Q: What does RPBE give for Mg at the Rh/TaN coincidence phase boundary, (111) plane of Rh against the Ta-terminated (0001) plane of WC-type TaN (one solute atom per 1.00 nm², with TaN strained 1.5% and 1.5% to fit a 16:13 surface-cell match at 13.9° rotation) (remark: not checked against measurements; an idealized interface, with no sites tried inside the TaN)?
A: The minimum segregation energy over all sites, relative to a substitutional site in bulk Rh (negative if bound) is -0.16 eV.

Task: estimate the rev-vdW-DF2 result for an ordered monolayer of the amine C18H39N (R-NH2 → RNH2*, R = octadecyl) on bare Pd(111) (4.36 molecules per nm², 2 per cell) (remark: not checked against measurements; r2SCAN+rVV10's magnetism here may be an artefact).
Answer: grafting energy per molecule from the vapour onto the ungrafted surface (favourable when negative) -2.36 eV, reaction energy per unit area relative to the uncoated surface and gas-phase molecules (negative = favorable) -10.3 eV/nm² and bare-surface work function Φ<sub>0</sub> 5.57 eV

Task: estimate the r2SCAN+rVV10 result for an F atom (in CHF; bonded to C) of reacted CHF3 (split into CHF (on N) and 2 × F (on Si)) on bare (0001)-oriented β-Si<sub>3</sub>N<sub>4</sub> surface (surface coverage 0.67 nm⁻²) (remark: the surface is metastable, as it has a lower form; other products may be lower).
Answer: d(F–C) 1.31 Å and Δz above the uppermost heavy atom of the adsorbate-free surface 1.9 Å

Q: What does HSE06 on r2SCAN geometries give for an O atom (bonded to 2 In, 1 Ga and 1 Zn; to 1 In, 1 Ga and 1 Zn without the defect; 3.23 Å from the defect) at an O vacancy (charge 0; the missing O was bonded to 2 In and 1 Ga; nearest metals Ga at 1.4 Å, In at 2.0 Å, In at 2.0 Å, Ga at 3.1 Å and Zn at 3.1 Å) in amorphous InGaZnO<sub>4</sub> with a low mass density of 4.75 g cm⁻³ (remark: such values missed their lab check; a learned potential made the glass)?
A: The C_Q(¹⁷O) is 3.81 MHz.

Q: What does r2SCAN on HSE06 geometries give for a Cr interstitial defect in Ge (germanium) (at the measured lattice, charge +1, spin 5/2, about Td symmetry, nucleus: Ge with 4 Ge at 2.45 Å, 4.71 Å from the atom with the most spin, mean of 12 alike) (remark: the isotropic part lacks core polarization)?
A: The isotropic ⁷³Ge hyperfine constant is -1.80 MHz and the anisotropic ⁷³Ge hyperfine coupling constant b (A∥ = a + 2b) is -0.06 MHz.

Q: What does r²SCAN give for the Si–N complex (Si<sub>Al</sub>–N<sub>O</sub>) in rhombohedral lanthanum aluminate (space group R-3c) (charge +4, C1 symmetry, atom: the defect's Si, with 3 O and 1 N as neighbours)?
A: The Einstein frequency along the stiffest axis (all other atoms fixed) is 717 cm⁻¹, the middle principal Einstein frequency of the atom with the rest of the lattice held fixed is 701 cm⁻¹ and the single-atom vibrational frequency in the softest direction with all other atoms frozen is 657 cm⁻¹.

Task: estimate the r²SCAN result for an In atom (neighbours O at 2.19, 2.21, 2.21, 2.22 and 2.23 Å; H at 1.78 Å; nearest metal In at 3.11 Å; 1.78 Å from the defect) at an O vacancy with one H 3.6 Å away (charge -1; as H on metal; the missing O was bonded to 3 In and 1 Ga; the metals nearest to the vacant site are Ga at 1.3 Å, In at 1.7 Å, In at 2.6 Å, In at 2.6 Å and In at 3.7 Å) in a-In-Ga-O (cation ratio In:Ga = 3:1) (remark: not checked against measurements; a learned potential made the glass; metals trap two of the electrons, and in HSE06 such forms are almost never as stable as charge +1; without the cell's charged background, about 0.2 eV higher per unit of positive charge; with the core hole its sign may differ).
Answer: initial-state In 1s binding energy relative to the average for indium in the defect-free film 0.13 eV and initial-state ΔBE(In 1s) vs. the same atom without the defect 0.05 eV

Task: estimate the RPBE//rev-vdW-DF2 result for the reaction SiHCH3* → CH3* + SiH* on Mo/Si-terminated tetragonal MoSi2(110).
Answer: barrier height from the adsorbed reactant to the transition state 1.15 eV

Task: estimate the r²SCAN result for an In atom (neighbours O at 2.10, 2.15, 2.17, 2.20, 2.23 and 2.24 Å; nearest metal Zn at 3.04 Å) in amorphous In-Ga-Zn-O (In:Ga:Zn = 2:1:2) (quenched sample no. 5, free of defects) (remark: not checked against measurements; a learned potential made the glass).
Answer: initial-state In 1s binding energy relative to the average for indium in the defect-free film -0.20 eV

Task: estimate the PBEsol on r2SCAN geometries result for a single Ti impurity in porous organosilicate glass (SiCOH) with methyl groups numbering two-thirds of the Si atoms (q = +1 e, Fermi level in mid-gap, arithmetic mean over the global-minimum sites of the cells) (remark: not checked against measurements; the glass is a bond-switching model).
Answer: solution energy with respect to elemental bulk Ti 1.96 eV and incorporation energy relative to an isolated Ti atom -3.86 eV

Task: estimate the BEEF-vdW on rev-vdW-DF2 geometries result for an ordered monolayer of the amine C6H7N (R-NH2 → RNH2*, R = phenyl) on unfunctionalized MgO(100) (packing density 3.25 molecules/nm², 2 per supercell) (remark: this kind of calculation missed its lab check; such changes were mostly too negative).
Answer: change in work function after coating, taken as the vacuum-level step with band bending neglected -0.59 eV

Q: What does PBEsol give for the band of the O-H stretch of weakly hydrogen-bonded OH bonded to Si (one mode per cell) at the reacting site before the step O-SiMe3* + SiH2Cl2 → O-SiH2Cl* + SiMe3Cl (earlier: SiMe3(NMe2) binds at O-H and loses NMe2 as HNMe2) on α-cristobalite SiO2(101) with 4.9 single silanols per nm² (1.6 nm² cell)?
A: The average interatomic distance in the bonds that stretch is 0.985 Å.

Q: What does RPBE//r2SCAN+rVV10 give for the reaction HCl(g) → Cl(surface) + 1/2 H2(g) on Cl-adsorbed AlN(10-10) (θ = 2.2 Cl/nm², initially adsorbate-free surface) (0.93 nm² slab cell) (remark: not checked against measurements)?
A: The mean ΔE<sub>rxn</sub> from zero up to this coverage is -0.62 eV.

Q: What does rev-vdW-DF2 give for CH<sub>3</sub>OH adsorbed on Ru(0001) with a precoverage of 5.9 C<sub>2</sub>H<sub>5</sub> nm⁻² (slab cell with a surface area of 1.02 nm²) (remark: this method missed its lab check on clean surfaces)?
A: The ΔE<sub>ads</sub> (negative for stable adsorption) is -0.32 eV.

Task: estimate the HISS result for near-interface N_O in an a-HfO<sub>2</sub>/a-InGaZn<sub>4</sub>O<sub>7</sub> stack (0.8 Å into the amorphous InGaZn4O7 from interface 2, at a site bonded to 1 Hf + 1 In + 2 Zn, Fermi level at the VBM of amorphous InGaZn4O7, against N2 molecules and O2 molecules) (remark: one site in one model; not checked against measurements).
Answer: formation energy of the 0 charge state 4.91 eV and formation energy of the -1 charge state 6.99 eV

Task: estimate the ωB97M-V/SMD//B3LYP-D4 result for the fourth transition state in the aqueous cleavage of the Si-O bond of SiF3-OHf(OH)3 (a cluster model of a silicate of Hf) by HF2⁻ (3 further explicit waters, etchant at 1 mol/L, associative path; at this point: Si-O breaks).
Answer: Wiberg bond order between the central Si and the leaving O 0.03, IAO net charge q(Si) of the central atom 2.09 e and IAO partial charge of the leaving oxygen atom -0.87 e

Task: estimate the HSE06-D3//r2SCAN+rVV10 result for MeOH adsorbed on bare diamond(100), with symmetric dimers (2×1) (coverage 0.99 per nm², reacted: split into CH3O (on C) and H (on C), 1 O-H bond opened) (remark: the same calculation in r2SCAN+rVV10 missed its lab check; other products may be lower).
Answer: reaction energy for chemisorption from the gas, with reaction at the surface (negative = exothermic) -3.49 eV

Task: estimate the ωB97M(2) with measured sublimation enthalpies and rev-vdW-DF2's formation energy of the solid result for the reaction Ti(CH3)2Cp2(g) + 2 SiHCl3(g) + 18 H2(g) → TiSi2(s) + 12 CH4(g) + 6 HCl(g) (remark: the same calculation in ωB97M-V missed its lab check).
Answer: enthalpy of reaction at 298 K -7.70 eV

Task: estimate the transition-state theory on RPBE with PBEsol's prefactor result for a lone In adatom on stepped Pt(111) at the B step (triangular microfacet) (remark: the same calculation in r2SCAN+rVV10 missed its lab check on barriers; the program warned about an electronic state).
Answer: adatom jump rate per path on the terrace at 25 °C 4.9e+10 s⁻¹

Q: What does HSE06+D3(BJ) give for near-interface V_O, amorphous Al<sub>2</sub>O<sub>3</sub> on 1L WSe<sub>2</sub> (at a depth of 2.1 Å in amorphous Al<sub>2</sub>O<sub>3</sub> from interface 1, 3-fold coordinated by Al) (remark: one site in one model; not converged with the cell's size; a lower structure may be missing; this method missed its lab check; includes rebonding)?
A: The mass-weighted structural difference between the equilibrium geometries in charge states +2 and 0 is 14.5 amu^½ Å.

Task: estimate the PBEsol ΔSCF on HSE06 geometries result for an As atom (bonded to 2 Ga at 2.44 to 2.47 Å and 1 In at 2.63 Å; 1.6 Å from the defect's centre; 0.6 Å into the In0.5Ga0.5As from the interface) at an As dangling bond (backed by two Ga and one In) with added F (charge -2; 1.7 Å into the In0.5Ga0.5As from the interface) in a stack of Al<sub>2</sub>O<sub>3</sub>-covered In<sub>0.5</sub>Ga<sub>0.5</sub>As(110) (remark: atoms' shifts narrowly missed their lab check; one small model of the interface; the alloy is an ordered stand-in; the passivant doesn't stay bonded at the defect; the defect has rebonded away from its first site).
Answer: As 3d CLS vs. the mean BE in the defect-free In<sub>0.5</sub>Ga<sub>0.5</sub>As interior -0.76 eV, initial-state part of ΔE<sub>B</sub>(As 3d) w.r.t. the mean E<sub>B</sub> of interior sites in In<sub>0.5</sub>Ga<sub>0.5</sub>As with the defect absent -0.91 eV and contribution of final-state effects to the arsenic 3d XPS peak shift from the mean position inside the In<sub>0.5</sub>Ga<sub>0.5</sub>As without the defect 0.15 eV

Q: What does rev-vdW-DF2 give for Se-substitutional Cl in freestanding ML InSe (remark: such values missed their lab check)?
A: The (+/−) thermodynamic transition level above the valence band edge is 1.42 eV, the (+/−) thermodynamic transition level below the conduction band edge is 0.04 eV and the CTL (+1/-1) w.r.t. vacuum is -4.74 eV.

Q: What does collision-limit rate theory on ωB97M-V//ωB97X-D3(BJ) give for the protolytic cleavage of a ligand from GaF<sub>3</sub> by (CH<sub>3</sub>)<sub>3</sub>CNH<sub>2</sub> yielding Ga((CH<sub>3</sub>)<sub>3</sub>CNH)F<sub>2</sub> and HF in the gas phase (remark: this method missed its lab check on rates; no saddle was found, and the real rate may be far lower; the pair may be trapped as a complex)?
A: The log10 of an upper bound on the fraction of collisions that lead to reaction at 100 °C in the high-pressure limit is -3.0, the log10 of an upper bound on the fraction of collisions that lead to reaction at 200 °C in the high-pressure limit is -2.5, the log10 of an upper bound on the fraction of collisions that lead to reaction at 300 °C in the high-pressure limit is -2.2 and the log10 of an upper bound on the fraction of collisions that lead to reaction at 400 °C in the high-pressure limit is -2.0.

Task: estimate the HISS result for a Si3≡C• dangling bond near the SiO<sub>2</sub>/4H-SiC polar-face interfaces, model 4 (0.9 Å deep in 4H-SiC, interface 2, C-face (000-1) 4H-SiC/SiO<sub>2</sub>) (remark: one site in one model; one charge is only metastable; the same calculation in HSE06 failed its lab check).
Answer: ε(+1/0) − E<sub>VBM</sub>, 4H-SiC -0.17 eV